{"formula": "hydroxylated anatase TiO₂(001), with 4.7 terminal OH per nm², after replacing 4.7 OH per nm² by F", "case": "reaction OH(surface) + 1/2 F2(g) → F(surface) + 1/2 O2(g) + 1/2 H2(g), 1.28 nm² supercell", "xc": "r²SCAN+rVV10", "remark": "not checked against measurements", "average reaction energy from zero to this coverage [eV]": -0.67}